{"compound": "CuGeF6", "space_group": "#2", "system": "neutral V_F defect (site 2 of 3), 32-atom cell, from the pure elements", "method": "SOGGA11", "remark": "doubtful: it includes the strain energy of another functional's geometry", "defect formation energy [eV]": 1.95}
{"compound": "Y5RhPd4", "space_group": "P4/mmm", "system": "(110) surface, 4.9 Å film", "method": "PBEsol", "workfunction [eV]": 3.05}
{"compound": "MgYAl", "space_group": "P31m", "system": "Sn substituting for Al (next to 3 Mg and 6 Y), 1 in 9", "method": "PET-MAD-S 1.6 (machine-learned potential)", "energy of substitution [eV]": -1.13}
{"compound": "LaCrP2O8", "space_group": "P-3", "system": "Sn substituting for P, 1 in 6", "method": "PBEsol+SOC", "total spin moment per cell [μB]": 7.998, "maximum atom-resolved spin moment [μB]": 2.491, "magnitude of the largest atomic orbital magnetic moment [μB]": 0.054}
{"compound": "Zr2AgAl", "space_group": "#139", "method": "MACE-MPA-0 (machine-learned potential)", "mean atomic volume [Å³/atom]": 19.4}
{"compound": "SrMgZn2Ge2", "system": "(11-20) film, about 9 Å thick (on the ordered crystal's own axes), with In for the outermost Zn", "method": "HSE06", "computed electronic band gap [eV]": 0.00}
{"compound": "Sc4SeS3", "space_group": "#221", "system": "neutral V_Se defect, 32-atom cell", "method": "AM05", "density of electronic states g(E) within roughly 0.4 eV on either side of the Fermi level [states/eV per atom]": 0.603}
{"compound": "BaIr4In6", "system": "(001) film, about 10 Å thick (on the ordered crystal's own axes)", "method": "r²SCAN", "density of electronic states g(E) within roughly 0.2 eV on either side of the Fermi level [states/eV per atom]": 0.662}
{"compound": "VInF3", "space_group": "#221", "system": "Mo_V defect, 1 in 6", "method": "PBEsol", "computed energy gap between occupied and unoccupied states [eV]": 0.000}
{"compound": "La3Cu2BiO8", "space_group": "P4mm", "method": "LDA", "remark": "doubtful", "density of electronic states g(E) within roughly 0.4 eV on either side of the Fermi level [states/eV per atom]": 0.295}
{"compound": "CaPtAl", "space_group": "#129", "method": "TM", "density of electronic states g(E) within roughly 0.4 eV on either side of the Fermi level [states/eV per atom]": 0.506}
{"compound": "MgSc2Ir (110)", "space_group": "#123", "system": "8.8 Å film", "method": "HSE03", "workfunction [eV]": 3.63}
{"compound": "TaNi2Al", "space_group": "Fm-3m", "system": "(110) surface, 8.4 Å film", "experiment": "bulk TaNi2Al (Heusler, Fm-3m): band gap 0 eV (a metal, no gap)", "method": "r²SCAN", "computed electronic band gap [eV]": 0.00}
{"compound": "Sc8Si3Te4Se", "space_group": "#166", "system": "Bi_Sc defect (next to 3 Si and 3 Te), 1 in 16", "method": "HSE06", "density of electronic states g(E) within roughly 0.4 eV on either side of the Fermi level [states/eV per atom]": 0.266}
{"compound": "Pb3Sn2Se2Te3 (11-20)", "space_group": "#160", "system": "6.6 Å film", "method": "HSE06", "computed electronic band gap [eV]": 0.89}
{"compound": "B8P2As2Bi3Sb", "space_group": "#6", "method": "PET-OMAD-S (machine-learned potential)", "bulk modulus B [GPa]": 111}
{"compound": "PtCuAl", "space_group": "#164", "method": "HSE06", "density of electronic states g(E) within roughly 0.2 eV on either side of the Fermi level [states/eV per atom]": 0.252}
{"compound": "CsPd2F5", "space_group": "#15", "system": "neutral H_i defect, 32-atom cell, from the pure elements", "method": "PBEsol", "defect formation energy [eV]": -0.75}
{"compound": "Sc2ZrIr9", "space_group": "#123", "system": "neutral Ir_Sc defect, 24-atom cell, from the pure elements", "method": "PBEsol", "defect formation energy [eV]": 2.04}
{"compound": "A15 Mo3Si", "system": "Sn_Si defect, 1 in 8", "method": "HSE06", "density of electronic states g(E) within roughly 0.4 eV on either side of the Fermi level [states/eV per atom]": 0.396}
{"compound": "Pb6S5Te (010)", "space_group": "#12", "system": "12.8 Å film", "method": "HSE06", "average nearest-neighbor distance ⟨dNN⟩ [Å]": 2.756, "extent of the slab's atomic coordinates along the surface normal [Å]": 11.27, "minimum nearest-neighbour distance [Å]": 2.690}
{"compound": "SrAl2TiO6", "space_group": "#15", "method": "PBEsol", "unit-cell edge length a [Å]": 8.661, "lattice parameter b [Å]": 11.03, "lattice constant c [Å]": 6.126, "crystal density [g/cm³]": 3.596, "average nearest-neighbor distance ⟨dNN⟩ [Å]": 1.884, "angle between the a and c axes of the conventional cell [deg]": 115.7}
{"compound": "HoH2O2Cl", "space_group": "#11", "method": "PBEsol", "magnetic moment [μ_B/atom]": 0.67}
{"compound": "MgV2O4", "space_group": "#160", "system": "Al_Mg defect (4-fold site), 1 in 4", "method": "mBEEF", "density of electronic states g(E) within roughly 0.4 eV on either side of the Fermi level [states/eV per atom]": 0.502, "spin polarization around the Fermi energy [%]": 60.81, "total spin moment per cell [μB]": 15.35, "maximum atom-resolved spin moment [μB]": 2.155}
{"compound": "Hf3ZrSe6Te2", "space_group": "Cm", "method": "HSE06+D3", "mean atomic volume [Å³/atom]": 27.1}
{"compound": "NbVI6", "space_group": "#162", "system": "neutral Cu_i defect, 24-atom cell", "method": "r2SCAN+D3(BJ)-ATM", "maximum atom-resolved spin moment [μB]": 2.590}
{"compound": "HfTi2C2N (110)", "space_group": "#107", "system": "4.4 Å film", "method": "HSE03+SOC", "density of electronic states g(E) within roughly 0.2 eV on either side of the Fermi level [states/eV per atom]": 0.226}
{"compound": "Sc4BBi2", "space_group": "#139", "system": "Sb_Bi defect, 1 in 10", "method": "r2SCAN+SOC", "remark": "doubtful: it includes the strain energy of another functional's geometry", "energy of substitution [eV]": -0.60}
{"compound": "VSiC2", "space_group": "#156", "method": "r²SCAN", "density of electronic states g(E) within roughly 0.4 eV on either side of the Fermi level [states/eV per atom]": 0.355}
{"compound": "Cs4BeP2", "space_group": "R-3m", "system": "neutral Cs vacancy (16-fold site), 28-atom cell, from the pure elements", "method": "SevenNet-0 (machine-learned potential)", "defect formation energy [eV]": 0.72}
{"compound": "Ga3PSb2", "space_group": "#156", "system": "neutral V_Ga defect (next to 4 Sb), 24-atom cell, from the pure elements", "method": "LDA", "remark": "doubtful: it includes the strain energy of another functional's geometry", "defect formation energy [eV]": 1.87}
{"compound": "Sr3Ir2Ga4", "space_group": "#12", "system": "La_Sr defect (15-fold site), 1 in 12", "method": "PBEsol", "energy of substitution [eV]": -0.74}